DFT results

According to r²SCAN, wurtzite GaN with 16.7% La on the cation sublattice ((0001) thin film, in-plane biaxial strain 0%, one Ga$_{40}$La$_{8}$N$_{48}$ quasirandom supercell, homogeneous ferroelectric switching along the path through the planar h-BN-like configuration) (remark: the same calculation in r2SCAN+rVV10 missed its lab check; real films switch at far lower fields) has an intrinsic coercive field from the path's steepest slope (forward) of 37.6 MV/cm and an intrinsic coercive field from the path's steepest slope (backward) of 38.5 MV/cm.
According to r2SCAN+rVV10, one Ti atom on free-standing monolayer 1H-MoS2 with a vacancy of one Mo and all its six S neighbours (remark: this method missed its lab check; the empty opening is metastable) has a binding energy (at its deepest site, against the free atom, positive if bound) of 6.88 eV, an energy relative to bulk Ti (at its deepest site) of -2.00 eV and an energy relative to an adatom on the pristine sheet (at its deepest site) of -4.43 eV.
At the PBE0-D3(BJ)//ωB97X-D3(BJ) level, the precursor complex in the gas-phase ligand metathesis of MoI$_{4}$ with AlH(CH$_{3}$)$_{2}$ giving MoHI$_{3}$ and Al(CH$_{3}$)$_{2}$I (triplet electronic state) (remark: not checked against measurements) shows an enthalpy at 298 K relative to the separated reactants of -28.6 kJ/mol.
According to r²SCAN, a Zn atom (bonded to 4 O; 3.76 Å from the defect) at an O vacancy holding one H (charge +1; as H on metal; the missing O was bonded to 2 In and 1 Zn; nearest metals In at 2.0 Å, Zn at 2.1 Å, In at 2.2 Å, In at 3.1 Å and Zn at 3.7 Å) in non-crystalline In-Zn oxide of metal composition In:Zn = 1:1 (remark: such values missed their lab check; a learned potential made the glass; the sign means little, as η is near 1) has a quadrupole coupling C_Q of ⁶⁷Zn of 8.9 MHz and a field-gradient asymmetry η of 0.93.
According to binary-encounter-Bethe (BEB) theory on Hartree-Fock orbitals with an ωB97M-V threshold, gaseous CHClI2 (name: chlorodiiodomethane) (remark: not checked against measurements) has an electron-impact ionization rate coefficient (Maxwellian electrons, kT = 2 eV) of 6.5e-16 m³/s, an electron-impact ionization rate coefficient (Maxwellian electrons, kT = 3 eV) of 4.9e-15 m³/s, an electron-impact ionization rate coefficient (Maxwellian electrons, kT = 5 eV) of 2.8e-14 m³/s and an electron-impact ionization rate coefficient (Maxwellian electrons, kT = 10 eV) of 1.3e-13 m³/s.
At the rev-vdW-DF2 level, the reaction CH3OH* → CH3* + OH* on Ir(111) precovered with 1.9 (EtCp) per nm² (1.61 nm² cell) (remark: this method missed its lab check on clean surfaces' barriers) shows an activation barrier from the adsorbed reactant of 1.91 eV, a reverse activation barrier from the separately adsorbed products of 2.02 eV and an energy of the transition state relative to the gas-phase reactant of 1.33 eV.
According to transition-state theory on ωB97M-V//PBE0-D3(BJ), the gas-phase reaction Ti(NEtMe)(OMe)3 → Ti(NHMe)(OMe)3 + C2H4 (remark: not checked against measurements) has a log10 of the high-pressure rate constant in s⁻¹ (200 °C) of -17.8, a log10 of the high-pressure rate constant in s⁻¹ (300 °C) of -12.4 and a log10 of the high-pressure rate constant in s⁻¹ (400 °C) of -8.5.
According to rev-vdW-DF2, the reaction cyclo[C(CHC)CHCHCHCH]* → CHCHC(CHC)CHCH* on Ni(111) has a C-C distance in the transition state (breaking bond) of 2.06 Å, a magnitude of the transition state's imaginary frequency (rigid slab) of 372 cm-1, a net Bader charge on the adsorbate in the transition state of -1.00 e and a zero-point correction to the forward barrier of -0.10 eV.
At the HSE06 level, substitutional arsenic on the magnesium site in MgO (charge state +1) shows a distance from As to O (the 6 nearest O) of 2.12 Å and a stretching force constant between As and O (the 6 nearest O) of 0.0 eV/Å².
According to HSE06 on r2SCAN geometries, the extrinsic-type stacking fault on the (0001) plane of CdSe (P6$_{3}$mc, #186) has a step in an electron's potential energy across the fault (going towards the cation face) of -0.085 eV.
At the LC-ωPBE-D3(BJ)/SMD//B3LYP-D4 with no outer waters level, the aqueous conversion of [Ba(HO2)(H2O)8]⁺ (capped square antiprismatic, singlet, ligand bound by 1 O, protonated at O) to [Ba(HO2)(H2O)6]⁺ (square antiprismatic, singlet, ligand bound by 1 O and 1 OH, protonated at coordinated O) (balanced by liquid water; ligand, in any protonation state: peroxide) (remark: not checked against measurements) shows a standard Gibbs energy change at 25 °C of -26.0 kJ/mol.
At the r2SCAN+rVV10 level, monoclinic HfO$_{2}$ (P21/c) (film constrained in plane to the (011) net of the polar phase, biaxially strained by +1%, in its own energetically favored orientation) shows a mean Bader charge of Hf of 2.72 e and a mean Bader charge of O of -1.36 e.
At the B3LYP-D4/C-PCM level, the aqueous oxidation of the Ge-Si bond of Ge(SiH3)(OH)2-SiH3 (a cluster model of SiGe) by HO2⁻ (6 further explicit waters, etchant at 1 mol/L, multistep oxidation) (remark: this method missed its lab check; ωB97M-V's barriers for Ge and SiGe are far above those from measured etch rates) shows a Gibbs energy rise at 25 °C (between the two points that set ωB97M-V's barrier) of 18.4 kJ/mol.
At the scalar-relativistic MP2 level, an isolated system of one neutral strontium atom and one neutral lead atom (b = 0 trajectory on the lowest electronic state found, as a function of relative translational energy) (remark: not checked against measurements; lacks spin-orbit coupling, which matters here) shows a distance of closest approach (at 1 eV) of 2.465 Å, a distance of closest approach (at 3 eV) of 2.255 Å, a distance of closest approach (at 10 eV) of 1.911 Å, a distance of closest approach (at 30 eV) of 1.596 Å and a distance of closest approach (at 100 eV) of 1.262 Å.
At the PBEsol ΔSCF on r2SCAN+rVV10 geometries level, an N atom (bonded to 2 H and N, and to Si of the surface) of intact adsorbed N2H4 on clean Si-Co-Si trilayer-terminated CoSi$_{2}$(111) (θ = 0.91 nm⁻²) (remark: not checked against measurements) shows a core-level N 1s binding-energy shift (relative to N bonded to 2 H and N in gaseous N2H4, after adding the adsorbate-free surface's work function) of 0.64 eV.
According to scalar-relativistic CCSD(T), an isolated system of one neutral sulfur atom and one neutral lead atom (lowest state found, E(AB) − E(A) − E(B)) (remark: not checked against measurements) has an interaction energy (0.9 Å apart) of 243.4 eV.
At the optB88-vdW//rev-vdW-DF2 level, the reaction N2H4* → 2 NH2* on Rh(111) precovered with 3.0 CH2CHCH2 per nm² (1.01 nm² cell) (remark: not checked against measurements) shows a reaction energy (each species adsorbed separately) of -1.40 eV.
At the scalar-relativistic r2SCAN level, an isolated pair of neutral Pd and Xe atoms (lowest electronic state found, positive if the Xe end is positive) shows a dipole moment (1.4 Å apart) of -1.60 D, a dipole moment (1.5 Å apart) of -1.77 D, a dipole moment (1.6 Å apart) of -1.77 D, a dipole moment (1.8 Å apart) of -1.45 D, a dipole moment (2 Å apart) of -0.95 D and a dipole moment (2.2 Å apart) of -0.45 D.
At the r2SCAN+rVV10 level, the reaction PH3(g) → PH2* + H* (dissociative adsorption; PH2 goes to the Si atom and H to the C atom) at an atom of a step's edge and a top atom bonded to it (bare C and bare Si) on H-covered 4H-SiC(0001) with bilayer steps, apart from the reacting sites (2.62 nm² slab cell) shows a zero-point correction to the activation barrier (from the adsorbed state) of -0.09 eV, a zero-point correction to the transition-state energy (relative to the separated reactants) of 0.00 eV, a zero-point correction to the adsorption energy before reaction of 0.09 eV and a zero-point correction to the reaction energy (from the separated reactants to the product) of 0.15 eV.
At the r²SCAN level, S at the Ir(111)/TiN(111) coincidence interface with N-terminated TiN (Γ = 1/1.02 atoms/nm², 16:13 interface supercell, twisted by 13.9°, TiN lattice strained 0.8% and 0.8%) (remark: this method missed its lab check; an idealized interface, with no sites tried inside the TiN) shows a Rice-Wang change in the work of separation per solute atom (negative if embrittling) (solute on the Ir fracture surface) of -2.41 eV and a change in the work of separation per area (solute on the Ir fracture surface) of -0.38 J/m².
According to rev-vdW-DF2//r2SCAN+rVV10, HNMe2 adsorbed on amorphous SiO2 with 4.1 OH per nm² (intact molecule, surface coverage 0.69 nm^-2) (remark: the same calculation in r2SCAN+rVV10 missed its lab check; one small patch, and a learned potential made the glass; the surface is metastable, as it has a lower form; at best metastable, as a reacted form is lower in r2SCAN+rVV10) has an adsorption energy (negative if bound) of -0.96 eV.
According to RPBE + transition-state theory with r2SCAN vibrations, TiSi (Pnma, #62) (off-stoichiometric, +0.2 at.% Ti) (remark: the same calculation in r2SCAN missed its lab check on diffusion in compounds; leaves out a mechanism that could be faster; a lower path may exist) has a Arrhenius activation energy at 300 °C of the net-transport (not tracer) diffusivity of Ti (along b) of 1.31 eV, a log10 of the net-transport (not tracer) diffusivity of Ti in cm²/s at 100 °C (along b) of -23.1, a log10 of the net-transport (not tracer) diffusivity of Ti in cm²/s at 300 °C (along b) of -16.8 and a log10 of the net-transport (not tracer) diffusivity of Ti in cm²/s at 400 °C (along b) of -15.1.
At the r2SCAN+rVV10 with spin–orbit coupling level, Si substitutional at the Se site of freestanding single-layer InSe (remark: such values missed their lab check) shows a transition level above valence band (0/-1) of 1.53 eV, a transition level below conduction band (0/-1) of 0.52 eV, a transition level relative to the vacuum level (0/-1) of -4.71 eV, a transition level above valence band (-1/-2) of 2.45 eV, a transition level below conduction band (-1/-2) of -0.41 eV and a transition level relative to the vacuum level (-1/-2) of -3.79 eV.
According to rev-vdW-DF2//PBE0-D3(BJ), the gas-phase reaction CH2CHCHCCCH2 → CH2CHCCCCH + H2 (remark: not checked against measurements) has a reaction enthalpy at 298 K of 150.0 kJ/mol.
According to r²SCAN, diffusion of the Al self-interstitial along the coincidence interface of CoAl(110) with Si-terminated 3C-SiC(111) (matched at 8:11 surface cells, rotated by 12.4°, SiC strained by 3.1% and -3.3%) (remark: this method missed its lab check; an idealized interface; metastable, as the host can rebuild around the defect; the host has moments that may be an artifact; not relaxed in its magnetic state; may depend on the cell's width; the interface was relaxed in a higher electronic state) has a migration barrier (along [001]) of 1.94 eV.
At the r²SCAN level, an In atom (bonded to 6 O; 3.06 Å from the defect) at interstitial H (charge -1; as H on metal; nearest metals In at 1.8 Å, In at 2.1 Å, In at 3.1 Å, In at 3.5 Å and In at 3.7 Å) in non-crystalline In-Ga oxide of metal composition In:Ga = 3:1 (remark: not checked against measurements; a learned potential made the glass; usually not the lowest form at this charge; without the cell's charged background, about 0.2 eV higher per unit of positive charge; with the core hole its sign may differ) shows an initial-state In 1s binding-energy shift (relative to its element's mean in the defect-free film) of -0.39 eV and an initial-state In 1s binding-energy shift (relative to the same atom without the defect) of 0.20 eV.
According to HISS, the oxygen vacancy after H addition in the near-interface region of Al$_{2}$O$_{3}$ (amorphous) on In$_{2}$O$_{3}$(001) (bixbyite) (5.2 Å from interface 1 on the amorphous Al$_{2}$O$_{3}$ side) (remark: one site in one model; the defect moves or rebonds away from this site; includes a wider rearrangement of the stack; not checked against measurements) has a binding energy (positive if bound) relative to a free H atom (charge +1 before and after) of 3.59 eV.
According to DD-r2SCAN, substitutional aluminum on the germanium site in alpha-quartz GeO$_{2}$ (charge-state-specific ground-state geometry) (remark: not checked against measurements) has a relaxation volume (charge 0) of 4.3 Å³.
At the r²SCAN level, an O atom (bonded to 1 In and 2 Ga; 2.99 Å from the defect) at interstitial H (charge -1; as a hydroxyl; nearest metals Ga at 2.5 Å, In at 2.5 Å, In at 2.6 Å, In at 2.7 Å and Zn at 2.8 Å) in a-In–Ga–Zn–O with cation ratio In:Ga:Zn = 1:1:4 (remark: such values missed their lab check; a learned potential made the glass; it may ionize in a larger cell; metals trap two of the electrons, and in HSE06 such forms are almost never as stable as charge +1; includes a lasting rearrangement of the glass) shows a quadrupole coupling C_Q of ¹⁷O of 5.08 MHz and a field-gradient asymmetry η of 0.58.
According to HSE06 (relaxed in HSE06), interstitial O in amorphous InGaZnO4 of low density (5.53 g/cm³) (at a site where it rests at charge 0 as a peroxide ion, with O bonded to Ga at 1.99 Å, Zn at 2.10 Å, Zn at 2.43 Å, and O bonded to Zn at 1.98 Å, Zn at 2.01 Å) (remark: a learned potential made the glass; not checked against measurements, and a related check on crystals missed; one site in one model) has a transition level below conduction band (0/-1) of 0.65 eV, a transition level below conduction band (-1/-2) of 1.42 eV, a transition level above valence band (0/-2) of 1.46 eV, a transition level above valence band (0/-1) of 1.85 eV and a transition level above valence band (-1/-2) of 1.07 eV.
At the r2SCAN + transition-state theory with r2SCAN vibrations level, Si–vacancy pair on the Rh sublattice in RhSi (Pnma, #62) (remark: this method missed its lab check on diffusion in compounds; a lower path may exist) shows a log10 of the defect's own diffusion coefficient in cm²/s at 300 °C (along b) of -24.6.
At the transition-state theory on ωB97M-V//r2SCAN+rVV10 level, BCl3 adsorbed on Si(100)-(2×1), with one Cl on each dimer atom (1.18 nm² cell, gas at 10 Pa) (remark: not checked against measurements) shows a log10 of the equilibrium fractional coverage by the intact molecule, ignoring reactions (250 °C) of -9.3.